{"formula": "trigonal Co1 Se2 Zr6", "sg": "P31m, no. 157", "case": "neutral H_i center, 27-atom supercell, referenced to the pure elements", "xc": "HSE06 hybrid DFT", "remark": "doubtful: it includes the strain energy of another functional's geometry", "energy of formation [eV]": -0.3}